Simulation summary

formula & symmetry & case & theory & remark & result \\
\hline
β-Ga2O3 & C2/m & F on O's site next to a vacancy of Ga, on the Ga site with 4 O neighbours at a mean 1.84 Å and the O site with 3 Ga neighbours at a mean 1.91 Å, net spin 3 μB at charge +1 and 2 μB at charge 0, in a metastable form at charge 0 & hybrid DFT (HSE06) & the spin is unsure; the host also self-traps holes; such energies were too low in their lab check & vertical excitation energy from the VBM to the defect level, initial charge state +1 2.43 eV \\
rutile SnO2 & P42/mnm & Fe on Sn's site, in its lowest form at each charge & hybrid DFT (HSE06) & the supercell may bias an open shell's anisotropy; not checked against measurements & change in formation energy per unit tensile biaxial strain in the (001) plane for charge state +1 with the Fermi level at the valence band maximum 126 meV/%; ∂E$_{form}$/∂ε for [100] uniaxial loading with free lateral relaxation, tensile strain positive, charge +1, Fermi energy at the VBM 26 meV/% \\